When the (C_i–O_i) defect complex in 4H-SiC (4H polytype, charge +1, spin 1/2, about Cs symmetry, nucleus: C with 1 O at 1.46 Å, 1 C at 1.48 Å and 2 Si at 1.86 Å, 1.48 Å from the atom with the most spin) is calculated with r2SCAN on HSE06 geometries, the Voronoi spin population of the atom is 0.031 electrons.
We ran PBEsol on HSE06 geometries on the (Ti_Si–V_N) defect complex in beta-Si3N4 (charge -2, spin 1/2, on the N site with 3 Si at a mean 1.74 Å, about Cs symmetry, nucleus: Ti with 3 N at 2.00 to 2.02 Å, part of the defect and with the most spin) and found that its Voronoi spin population of the atom is 0.724 electrons.
When Ru_i in diamond cubic Si (space group Fd-3m, No. 227) (charge -1, spin 1/2, about D2d symmetry, nucleus: Si with 4 Si at 2.31 to 2.38 Å and 1 Ru at 2.44 Å, 2.44 Å from the atom with the most spin, mean of 4 alike) is calculated with HSE06, the Voronoi spin population of the atom is 0.056 electrons, the N_s↑ − N_s↓ in the atom's PAW sphere is 0.001 electrons, the atomic p spin population ρ_p (PAW sphere) is 0.026 electrons and the d-orbital spin population in the atom's PAW sphere is -0.001 electrons.
When B on Hf's site in monoclinic HfO2 (space group P21/c) (charge +1, spin 1, about C1 symmetry, nucleus: Hf with 7 O at 2.02 to 2.34 Å, 4.03 Å from the atom with the most spin) is calculated with PBEsol on HSE06 geometries (remark: a lower, rearranged state exists), the Voronoi spin population of the atom is -0.010 electrons.
When the (B_Si–V_Si) defect complex in zinc-blende SiGe (space group F-43m, No. 216) (an ordered alloy, charge -1, spin 1, about Cs symmetry, nucleus: Ge with 3 Si at 2.42 to 2.43 Å, 3.54 Å from the atom with the most spin, mean of 2 alike) is calculated with r2SCAN on HSE06 geometries, the Voronoi spin population of the atom is 0.306 electrons.
When P_Si in alpha-quartz SiO2 (space group P3_221, No. 154) (charge 0, spin 1/2, about C2 symmetry, nucleus: P with 4 O at 1.59 to 1.67 Å, part of the defect and with the most spin) is calculated with DD-PBE0 on HSE06 geometries (remark: this charge is never the stable one), the Voronoi spin population of the atom is 0.543 electrons.
We ran r2SCAN on HSE06 geometries on N on O's site next to a vacancy of O in HfSiO4 (space group I41/amd) (charge +2, spin 1/2, about Cs symmetry, nucleus: Hf with 6 O at 2.00 to 2.21 Å and 1 N at 2.26 Å, 2.26 Å from the atom with the most spin) and found that its Voronoi spin population of the atom is -0.014 electrons.
When the (N_O–V_O) defect complex in Si2N2O (space group Cmc2_1, No. 36) (charge +2, spin 1/2, about Cs symmetry, nucleus: Si with 4 N at 1.68 to 1.75 Å, 1.68 Å from the atom with the most spin, mean of 2 alike) is calculated with DD-PBE0 on HSE06 geometries, the Voronoi spin population of the atom is 0.001 electrons.